Calculated properties

rev-vdW-DF2 run on HCHO adsorbate on Ir(211) finished: shortest bond from adsorbate C to surface Ir = 2.10 Å, shortest bond from adsorbate O to surface Ir = 1.95 Å, longest C-H bond length within the adsorbate = 1.11 Å, C-O bond length within the adsorbate = 1.39 Å
DD-PBE0 run on O at an interstitial site in amorphous InGaZnO4 formed by cooling at 3 K/ps, at a site where it rests at charge 0 as a peroxide ion, with O bonded to Ga at 1.92 Å, In at 2.22 Å, and O bonded to Ga at 1.94 Å, In at 2.14 Å, Fermi level at the conduction band minimum, against ½O2 (remark: a learned potential made the glass; not checked against measurements, and a related check on crystals missed; one site in one model) finished: formation energy (charge 0) = 0.79 eV, formation energy (charge -2) = -1.26 eV
r²SCAN run on interstitial F at the metastable form of the coincidence interface of Al-terminated θ-CuAl2(001) with Ta-terminated WC-type TaN(0001), most stable site, one solute atom per 1.08 nm², matched at 3:15 surface cells, rotated by 15°, TaN strained by 0.1% and -3.7% (remark: an idealized interface, with no sites tried inside the TaN; the clean interface may be only metastable) finished: shortest F-Al distance from the solute = 1.80 Å, Bader charge of the F solute = -1.04 e, Voronoi volume of the F solute = 14.4 Å³
harmonic transition-state theory on r²SCAN+rVV10//rev-vdW-DF2 run on elementary step CH3CH* → CH3* + CH* on Si-terminated PtSi(011) (b < a < c setting) (remark: the same calculation in rev-vdW-DF2 missed its lab check on barriers) finished: log10 of the forward rate constant in s⁻¹ (200 °C) = -11.2, log10 of the forward rate constant in s⁻¹ (300 °C) = -7.0, log10 of the forward rate constant in s⁻¹ (400 °C) = -4.0
PBE0-D3(BJ) run on gaseous InF3(NH2Me) finished: In-F distance (centre to ligand) = 1.950 Å, In-N distance (centre to ligand) = 2.256 Å, intrinsic atomic orbital charge on the central In = 1.60 e, Bader charge on the central In = 2.04 e
ωB97M-V//r²SCAN+rVV10 run on amorphous Si3N4 film surface with NH2 and NH site densities of 4.3 and 4.3 nm⁻², respectively, reaction N-H* + HfI4 → N-HfI3* + HI, 1.16 nm² cell (remark: not checked against measurements; its edge-sharing tetrahedra may be unusually reactive; one patch of a glass that a learned potential made; other bonds change too; the adsorbed by-product has given its proton to another atom; the slab has a lower form) finished: reaction energy (from the separated reactants to the adsorbed products) = -2.30 eV, desorption energy of the gaseous product = 0.97 eV
HSE run on 4H-SiC in P63mc, Ti on Si's site next to a vacancy of Si, 4H polytype, charge -2, spin 1, on the hexagonal site of Si and the quasi-cubic site of Si, about Cs symmetry, nucleus: Si with 4 C at 1.83 to 1.91 Å, 1.83 Å from the atom with the most spin, mean of 2 alike, the 3rd highest in isotropic coupling's size of 3 such (remark: the isotropic part lacks core polarization) finished: isotropic ²⁹Si hyperfine coupling a = 11.3 MHz, axial ²⁹Si hyperfine coupling b (A∥ = a + 2b) = -0.47 MHz
DD-RSH-CAM + a hydrogenic model with r²SCAN's band mass run on α-GeTe, interstitial Cl (remark: a lower state may be missing; the guest may have taken a host atom's site; spin-orbit coupling matters here, and is left out; this method missed its lab check) finished: transition level above valence band (0/-1) = 0.00 eV, transition level below conduction band (0/-1) = 0.55 eV